First-principles data

crystal  symmetry  case  method  remark  result
hafnon (HfSiO4)  -  Si_Hf-N_O pair, in its lowest form at each charge  r2SCAN meta-GGA  the supercell may bias an open shell's anisotropy; not checked against measurements  algebraically smallest eigenvalue of Pij, the elastic dipole tensor, in the 0 charge state (positive if the crystal expands) -22.2 eV; median of the three elastic dipole tensor eigenvalues for the defect with charge 0 (positive when the crystal tends to expand) -17.2 eV; largest eigenvalue of the defect force-dipole tensor at charge 0 (positive when the defect expands the lattice) 2.3 eV
boundary diffusion of V in hcp Ru along the (10-12)[1-210] symmetric tilt boundary  -  -  DFT (PBEsol)  the same calculation in r2SCAN missed its lab check  energy barrier for migration along [1-210] of the pair formed by V on a Ru site and a Ru vacancy 2.46 eV; energy barrier for migration along [10-1-1] of the pair formed by V on a Ru site and a Ru vacancy 2.69 eV; vanadium interstitial or interstitialcy migration barrier in the [1-210] direction 0.42 eV
a free-standing (010) film of 8 cation layers cut from non-polar orthorhombic (Pbcn) ZrO2  -  indexed on a 5.0 × 5.6 × 5.2 Å cell, bare  r2SCAN+rVV10  the same calculation in HSE06 missed its lab check; the Pbcn crystal isn't quite a minimum; it may have no barrier to the lower form; only metastable; the k-mesh can miss a band edge  IE from the bulk valence band edge (two-face mean) 5.16 eV
Si2N2O  Cmc21  P_Si-B_Si pair, charge -1, spin 1/2, about C1 symmetry  HSE06 hybrid DFT  this charge is never the stable one  summed spin population Σρ(B) 0.06 electrons; summed spin population Σρ(N) 0.27 electrons; summed spin population Σρ(O) 0.14 electrons; summed spin population Σρ(P) 0.41 electrons; summed spin population Σρ(Si) 0.12 electrons
MgO  -  H_i-B_Mg pair, charge +1, spin 1/2, about Cs symmetry, nucleus: H with 1 O at 1.15 Å, part of the defect, 1.56 Å from the atom with the most spin  r2SCAN on HSE06 geometries  this charge is never the stable one  ¹H isotropic hyperfine coupling constant 211 MHz; T(¹H) (A∥ = A_iso + 2T) 44.6 MHz; Voronoi spin population of the atom 0.264 electrons
rutile-phase TiO2 containing 1 Pb and 2 Ta in place of Ti atoms per 16 formula units  -  lowest arrangement found, stress-free, space group P1, the ideal rutile cell's axes a ≤ b  DFT (PBEsol)  not checked against measurements; the rutile cell can't hold a distortion that may lower it; undoped rutile TiO2 comes out much too soft; includes local shifts around the defects  avg. Ti polar shift ∥ a 0.017 Å; mean Ti polar displacement along the b axis 0.026 Å; average Ti polar off-centering along c 0.012 Å
amorphous InGaZnO4  -  O atom (bonded to 1 In and 2 Ga; 3.03 Å from the defect) at an O vacancy with one H 3.5 Å away (charge -1; as H on metal; the missing O was bonded to 3 In and 1 Ga; the metals nearest to the vacant site are In at 1.6 Å, In at 1.8 Å, In at 2.2 Å, Zn at 3.5 Å and Ga at 3.6 Å)  r2SCAN meta-GGA  such values missed their lab check; a learned potential made the glass; metals trap two of the electrons, and in HSE06 such forms are almost never as stable as charge +1  nuclear quadrupole coupling constant C_Q of ¹⁷O 6.15 MHz; ηQ 0.34
iridium (100) surface with adsorbed BH  -  1.19 nm² cell  RPBE//rev-vdW-DF2  -  adlayer formation energy per adsorbate at 14.3/nm², with gaseous BH3 and H2 as reference states -1.88 eV; adlayer formation energy per adsorbate at 15.9/nm², with gaseous BH3 and H2 as reference states -1.78 eV; adlayer formation energy per adsorbate at 21.0/nm², with gaseous BH3 and H2 as reference states -1.41 eV
chlorine-covered (111) surface of silicon  -  reaction GeH2(g) + Cl* → GeH2Cl* (insertion in a surface bond) at a surface Si atom, 1.15 nm² cell  r2SCAN+rVV10  not checked against measurements; the saddle covers only part of the step; the saddle may be that of another motion  activation energy from the adsorbed state 0.19 eV; transition-state energy relative to the separated reactants -0.15 eV; reverse activation barrier Ea,r 1.69 eV; effective activation barrier E_eff (maximum height of any state above any preceding state) 0.19 eV
ZrO2 (Pca2₁) doped with Ce at 6.25% of the cation sublattice  -  clamped to the polar phase's (001) plane at +3% biaxial strain, in its own lowest orientation, one quasi-random Zr30Ce2O64 cell  r2SCAN+rVV10  -  cell volume normalised by the number of cation sites 35.65 Å³; average in-plane normal stress, (σ1 + σ2)/2, tension positive 8.5 GPa
amorphous Ga-Zn mixed oxide with a molar Ga-to-Zn ratio of 2:1  -  O atom (bonded to 1 Ga and 2 Zn; 2.99 Å from the defect) at an O vacancy holding one H (charge +1; as H on metal; the missing O was bonded to 3 Ga; nearest metals Ga at 1.8 Å, Ga at 1.9 Å, Ga at 2.8 Å, Ga at 3.5 Å and Ga at 3.7 Å)  r2SCAN meta-GGA  not checked against measurements; a learned potential made the glass; includes a lasting rearrangement of the glass; without the cell's charged background, about 0.2 eV higher per unit of positive charge; with the core hole its sign may differ  ΔEB(O 1s, initial state) with respect to the pristine-film O average -0.48 eV; initial-state O 1s core-level shift (CLS) from the same atom's binding energy in the pristine structure 0.04 eV
amorphous In-Ga oxide (In:Ga = 1:5)  -  Ga atom (bonded to 4 O at 1.79 to 1.91 Å), defect-free, quenched sample 8  r2SCAN meta-GGA  such values missed their lab check; a learned potential made the glass  ⁷¹Ga quadrupolar coupling constant C_Q -20.6 MHz; ηQ 0.48
LiF(100) facet  -  ligand transfer F* + SnCl2 → Cl* + SnFCl, which hands Cl to a top Li atom (originally bonded to 5 F), 1.18 nm² cell  rev-vdW-DF2//r2SCAN+rVV10  r2SCAN+rVV10 missed its lab check on barriers; no saddle was found; the product has a lower form  activation energy from the adsorbed state 2.88 eV
amorphous In-Zn mixed oxide with a molar In-to-Zn ratio of 1:2  -  In atom (bonded to 5 O and 1 H; to 5 O without the defect; 1.89 Å from the defect) at interstitial H (charge -1; as H on metal; nearest metals Zn at 1.8 Å, In at 1.9 Å, In at 2.3 Å, Zn at 2.8 Å and Zn at 3.2 Å)  HSE06 on r2SCAN geometries  such values missed their lab check, which had only other elements; a learned potential made the glass; usually not the lowest form at this charge; includes a lasting rearrangement of the glass  QCC C_Q for In-115 254 MHz
gaseous WCl5(NEt2)  -  name: pentachloro(diethylamido)tungsten  binary-encounter-Bethe (BEB) theory on G0W0 levels//ωB97X-D3(BJ)  not checked against measurements  total ionization cross section at an incident electron energy of 10 eV 0.0166 Å²; total ionization cross section at an incident electron energy of 12 eV 1.17 Å²; total ionization cross section at an incident electron energy of 15 eV 5.45 Å²; total ionization cross section at an incident electron energy of 20 eV 14.2 Å²; total ionization cross section at an incident electron energy of 30 eV 25.9 Å²; total ionization cross section at an incident electron energy of 50 eV 35.0 Å²
amorphous In-Ga-Zn oxide (In:Ga:Zn = 5:1:6)  -  In atom (bonded to 6 O; 3.77 Å from the defect) at an O vacancy (charge 0; the missing O was bonded to 1 In and 2 Zn; nearest metals In at 1.3 Å, Zn at 1.7 Å, Zn at 2.7 Å, Zn at 2.8 Å and Zn at 3.2 Å)  r2SCAN meta-GGA  such values missed their lab check, which had only other elements; a learned potential made the glass; includes a lasting rearrangement of the glass  QCC C_Q for In-115 125 MHz; ηQ 0.51
first intermediate in the aqueous cleavage of the Si-O bond of Si(OSiH3)2F-OSiH3 (a cluster model of SiO2) by NH2OH (by its O)  -  3 further explicit waters, etchant at 1 mol/L, associative path; at this point: adduct  B3LYP-D4/C-PCM  -  r(Si–O_leaving) 1.656 Å
hydroxylated α-cristobalite SiO2(101) (single silanols, 4.9 OH/nm²)  -  band of the Mo-O stretch of O bonded to Mo (one mode per cell) at the reacting site after the step O-MoOCl3* + H2S → O-MoOCl2(SH)* + HCl (earlier: MoOCl4 binds at O-H and loses Cl as HCl), 1.6 nm² cell  DFT (PBEsol)  not checked against measurements; the product may have lower forms  infrared intensity per cell for polarization perpendicular to the surface 3.9 km/mol
gas-phase addition WO2Cl2 + SiCl(CH3)3 → WO(Si(CH3)3(O))Cl3  -  -  transition-state theory with Eckart tunneling on r2SCAN-D4//ωB97X-D3(BJ)  not checked against measurements; may be far slower at low pressure  log10 rate constant (cm3 molecule-1 s-1, 100 °C, high-P limit) -24.1; log10 rate constant (cm3 molecule-1 s-1, 200 °C, high-P limit) -22.4; log10 rate constant (cm3 molecule-1 s-1, 300 °C, high-P limit) -21.2; log10 rate constant (cm3 molecule-1 s-1, 400 °C, high-P limit) -20.3
diffusion of O in bulk bcc Mo  -  -  RPBE  the same calculation in r2SCAN missed its lab check; the path in the bulk is nearly flat, and its top is unsure  energy barrier for interstitial O migration 0.10 eV
(0001) face of beta-Si3N4 carrying 6.0 NH2 sites and 6.0 NH sites per nm²  -  band of the rock of CH3 bonded to N (the 2nd highest in wavenumber of 3 such; one mode per cell) at the reacting site after the step N-Hf(NH2)(NMe2)2* + NH3 → N-Hf(NH2)2(NMe2)* + HNMe2 (earlier: Hf(NMe2)4 binds at N-H and loses NMe2 as HNMe2, then NH3 replaces the grafted group's NMe2 with NH2, releasing HNMe2), 1.5 nm² cell  DFT (PBEsol)  not checked against measurements; another conformer than in r2SCAN+rVV10; the product may have lower forms  infrared intensity per cell for polarization perpendicular to the surface 2.3 km/mol
amorphous In-Ga-Zn oxide (In:Ga:Zn = 1:2:1)  -  Zn atom (bonded to 4 O; 3.83 Å from the defect) at interstitial H (charge -1; as H on metal; nearest metals Ga at 1.7 Å, In at 2.1 Å, Zn at 3.5 Å, Ga at 3.6 Å and Ga at 3.8 Å)  LAK on r2SCAN geometries  such values missed their lab check; a learned potential made the glass; usually not the lowest form at this charge; includes a lasting rearrangement of the glass  ⁶⁷Zn quadrupolar coupling constant C_Q 27.0 MHz
arsenic dangling bond with two Ga neighbours and one Al neighbour plus an added H atom, near an Al2O3/GaAs(001) (As-terminated) interface  -  1.0 Å into the GaAs from interface 2, the lower As-terminated (001) face of GaAs against Al2O3  HSE06 hybrid DFT  one site in one model; shallow levels aren't counted; a lower structure may be missing  stable charge state at the VBM of GaAs 2 e; stable defect charge state at EF = EC of GaAs 0.00 e
Al3Ta  I4/mmm  decohesion between adjacent (101) planes, D022 structure, cut between atomic planes 0.87 Å apart, with Al outermost on both sides  r2SCAN meta-GGA  r2SCAN probably overstates the clean faces' magnetism  rigid decohesion energy at an opening of 0.15 Å 0.109 J m-2; rigid decohesion energy at an opening of 0.3 Å 0.381 J m-2; rigid decohesion energy at an opening of 0.45 Å 0.752 J m-2; rigid decohesion energy at an opening of 0.6 Å 1.166 J m-2; rigid decohesion energy at an opening of 0.64 Å 1.280 J m-2; rigid decohesion energy at an opening of 0.8 Å 1.731 J m-2
hydroxylated monoclinic HfO2(001), with 7.6 bridging OH per nm², after adding 7.6 HF per nm²  -  one impact of a neutral 50 eV Ar atom, incident along the normal, aimed at a point 0.1 Å from the highest Hf atom, on a line that passes 0.70 Å from F at the top and 1.99 Å from H at the top, slab at 0 K, depths below the host's highest atom, negative above it  r2SCAN molecular dynamics  the total energy wasn't well conserved; one trajectory, not a mean  rise in potential energy 174.6 fs into the simulation 20.88 eV; rise in potential energy 376.8 fs into the simulation 17.66 eV
diffusion of Cu in the plane of the coincidence interface of Rh(111) with Si-terminated 3C-SiC(111)  -  matched at 4:3 surface cells, rotated by 30°, SiC strained by 0.7% and 0.7%  r2SCAN meta-GGA  this method missed its lab check; an idealized interface; may depend on the cell's width  Em(Cu_i) along [-101], interstitial or interstitialcy 0.60 eV; Em(Cu_i) along [1-21], interstitial or interstitialcy 0.60 eV
AsH3 adsorbed on bare AlN(10-10)  -  coverage 1.08 per nm², intact  r2SCAN+rVV10  not checked against measurements; at best metastable, as a reacted form is lower in r2SCAN+rVV10  adsorption energy, defined as E(adsorbate/surface) − E(surface) − E(free adsorbate) -0.95 eV
TiN(001)/m-HfO2(010)/TiN(001) (+3.7 O/nm²)  -  O atom (bonded to 1 Si at 1.69 Å and 3 Hf at 2.28 to 2.50 Å; bonded to the added Si; 4.2 Å into the monoclinic HfO2(010) from the electrode's outer plane) at Si on Hf's site (3.6 Å into the monoclinic HfO2(010) from the electrode's outer plane) in a stack  r2SCAN ΔSCF  atoms' shifts narrowly missed their lab check; one small model of the interface; includes a wider rearrangement of the stack; the shift's zero is unsure by a few tenths of an eV  ΔEB(O 1s) with respect to the mean EB 3 to 5.5 Å from the metal in monoclinic HfO2(010) without the defect 0.90 eV
pre-reactive complex for the protonolysis reaction Ta(CH3O)2F3 + CH3OH → Ta(CH3O)3F2 + HF in the gas phase  -  singlet  PW6B95-D3(BJ)//ωB97X-D3(BJ)  not checked against measurements  enthalpy relative to the separated reactants at 298 K -84.4 kJ/mol
beta-Ga2O3  C2/m  Si_Ga-Li_Ga pair, charge +1, spin 1, on the Ga site with 4 O at a mean 1.84 Å and the Ga site with 4 O at a mean 1.84 Å, about C1 symmetry, nucleus: Ga with 6 O at 1.91 to 2.09 Å, 2.0 Å from the atom with the most spin  HSE06 hybrid DFT  the sign means little, as η is near 1  ⁶⁹Ga quadrupole coupling constant -18.6 MHz; quadrupolar asymmetry parameter ηQ 0.94
MgF2(110)  -  ligand transfer F* + SiBr4 → Br* + SiFBr3, which hands Br to a top Mg atom (originally bonded to 5 F), 1.58 nm² cell  rev-vdW-DF2//r2SCAN+rVV10  not checked against measurements  adsorption energy before reaction (negative if bound) -0.60 eV; reaction energy with products still adsorbed, relative to the separated reactants -0.30 eV
GaSb  -  Cd_Ga defect, with the pure elements as reservoirs  r2SCAN+rVV10 with HSE06 band edges  an unsure finite-size correction; not checked against measurements  energy of defect formation with the Fermi level at the gap centre 0.53 eV; ground-state defect charge for EF − EV = Eg/2 -1 e